At the AM05 level, pyrochlore-type Sc₂Si₂O₇ (remark: without LO-TO splitting) shows a highest phonon wavenumber at q = 0 (without LO–TO splitting) of 858 cm^-1. At the PBEsol level, intermetallic Ti₂PtPdGa₂ (No. 187) (at 12 gigapascals) (remark: without LO-TO splitting) shows a highest phonon wavenumber at q = 0 (without LO–TO splitting) of 326 cm^-1. According to r2SCAN, Pd3Au (I4/mmm) (-0.75% biaxial strain in the (100) plane) (remark: without LO-TO splitting) has a highest phonon wavenumber at q = 0 (without LO–TO splitting) of 203 cm^-1. At the HSE06 level, intermetallic NiCu₂Sn₄ (No. 12) (remark: without LO-TO splitting) shows a highest phonon wavenumber at q = 0 (without LO–TO splitting) of 233 cm^-1. At the MACE-MPA-0 (machine-learned potential) level, the platinum nickel silicide PtNi₂Si₄ (No. 166) (at 6 gigapascals) (remark: without LO-TO splitting) shows a highest phonon wavenumber at q = 0 (without LO–TO splitting) of 375 cm^-1. At the WC level, the barium lead magnesium oxide BaPb₂MgO (No. 123) (remark: without LO-TO splitting) shows a highest phonon wavenumber at q = 0 (without LO–TO splitting) of 346 cm^-1. According to MACE-MPA-0 (machine-learned potential), SnCaAs₂O₈ (No. 12) (remark: without LO-TO splitting) has a highest phonon wavenumber at q = 0 (without LO–TO splitting) of 900 cm^-1. According to r2SCAN, Mg4ZnS3Se2 (R3m) (+1% biaxial strain in the (0001) plane, other dimensions held) (remark: without LO-TO splitting) has a highest phonon wavenumber at q = 0 (without LO–TO splitting) of 394 cm^-1.